First-principles data

1. chalcopyrite cadmium germanium arsenide [I-42d], (110) facet: r2SCAN+rVV10 ionization potential 5.25 eV
2. orthorhombic silicon disulfide: the RPA on formation and cohesion (on r2SCAN's orbitals) cohesive energy by the RPA 4.09 eV per atom, formation energy by the RPA -0.78 eV per atom [lab value: cohesive energy = 4.21 eV per atom (heats of formation), formation enthalpy = -250.6 kJ/mol (298 K)]
3. AgIn3As2Se2 [P-4m2], (001) surface: r2SCAN+rVV10 surface energy 0.31 J/m²
4. Ge3Te4 [R-3m]: r2SCAN+rVV10 density 6.34 g/cm³, energy above competing phases 29 meV/atom, cohesive energy 3.20 eV/atom, states at Fermi level 0.61 per eV per atom
5. orthorhombic MgSiN2 [Pna21], no spin: r2SCAN density 3.15 g/cm³, cohesive energy 5.36 eV/atom [lab value: MgSiN2 (Pna21): density = 3.12 g/cm³ (X-ray density, X-ray powder diffraction)]
6. InPO4·H2O [P-1], (010) surface: r2SCAN+rVV10 surface energy 0.61 J/m²
7. O13Sr5Ti5 [P-1]: r2SCAN bulk modulus 140 GPa
8. Ba4O5Sr [R-3m]: r2SCAN shear modulus 40 GPa, Young's modulus 103 GPa
9. CeO7Pa2 [R-3m]: HSE06 volume 13.3 Å³ per atom
10. perovskite NaO3Os: the RPA on the volume (on r2SCAN's orbitals) volume by the RPA 10.78 Å³ per atom
11. Co2GaSn [Fm-3m]: r2SCAN volume 13.4 Å³ per atom
12. LiP3Si2 [Cc]: LAK calculated band gap 1.34 eV
13. BaCoO5Sm2 [Immm], u: 10.3, double counting: following, bands: pbesol, kelvin: 600: PBEsol+DMFT at 600 K with U = 10.3 eV (remark: 4f levels left out) magnetic ions' share of the states at the poorer edge of the gap by DMFT, taken as 0 if there is no gap or a wide band sets it 0.00 %
14. bismuth chloride (BiCl3) [R3m]: AFQMC on cohesion (with the RPA's size correction) cohesive energy by AFQMC 2.74 eV per atom, share of the cohesive energy that comes from correlation 54.4 % [lab value: BiCl3 (Pna21): cohesive energy = 951.2 kJ/mol (298 K, standard enthalpy of atomisation)]
15. AgMg2AlSe4 [Pmn21]: r2SCAN+rVV10 net magnetic moment 0.00 μB per atom
16. hercynite (iron aluminate), double counting: following, kelvin: 600: r2SCAN+DMFT at 600 K magnetic ions' share of the states at the poorer edge of the gap by DMFT, taken as 0 if there is no gap or a wide band sets it 91 %
17. Hf3Ni7 [P-1], (01-1) surface, no spin: r2SCAN work function 4.31 eV
18. Al5LiS8 [F-43m]: r2SCAN net magnetic moment 0.00 μB per atom
19. elpasolite F6InK2Li: r2SCAN shear modulus 26 GPa, Young's modulus 67 GPa
20. NiPdSi [P4/nmm]: r2SCAN formation energy -0.65 eV per atom
21. CuInSiS4 [I-4]: AFQMC on the volume (with the RPA's size correction) bulk modulus by AFQMC 47.2 GPa, volume by AFQMC 21.43 Å³ per atom, correction by AFQMC to the volume -1.7 %
22. FeMoO7V [P-1]: r2SCAN+U shear modulus 25 GPa, Young's modulus 68 GPa
23. H6K2LiRu [P-3m1]: r2SCAN formation energy -0.30 eV per atom
24. normal spinel cobalt gallate: the RPA on the spins' coupling (on r2SCAN+U's orbitals) lead of parallel spins by the RPA -7 meV per magnetic atom
25. AlSb3Sr3 [Cmce]: r2SCAN volume 34.6 Å³ per atom
26. CuInZr [F-43m]: the relaxation of a second structure type (r2SCAN) calculated functional's gap in the ZrBeSi-type form 0.00 eV
27. Cu5Li2O14Si4 [P-1]: PBEsol+DMFT at 600 K magnetic ions' share of the states at the poorer edge of the gap by DMFT, taken as 0 if there is no gap or a wide band sets it 49 %
28. MgTaOs2 [Fm-3m]: r2SCAN shear modulus 109 GPa, Young's modulus 284 GPa
29. B10CuTh2 [Pbam]: r2SCAN calculated band gap 0.00 eV
30. Ag2MgGeS4 [P-42m]: r2SCAN density 4.09 g/cm³, energy above competing phases 35 meV/atom, cohesive energy 3.51 eV/atom
31. ScMn2Al5 [I4/mmm]: the RPA on formation and cohesion (on r2SCAN's orbitals) cohesive energy by the RPA 3.48 eV per atom
32. NOTi6 [P-31c]: PBEsol+DMFT at 600 K with a fixed double counting, paramagnetic paramagnet's gap by DMFT 0.0 eV, mass enhancement by DMFT 1.19, electronic heat capacity coefficient γ by DMFT, per formula unit 11.9 mJ/(mol K²), instantaneous local moment by DMFT 1.594 μB, lasting local moment by DMFT 0.08 μB